Simulation summary

formula & system & functional & remark & segregation energy from a substitutional site in bulk Rh (negative if bound) (most stable site) [eV] \\
\hline
fcc Rh Σ3(111)[1-10] symmetrical tilt grain boundary with Zr solute & 1 solute atom per 0.75 nm² & DFT (r2SCAN) & this method missed its lab check & -0.10 \\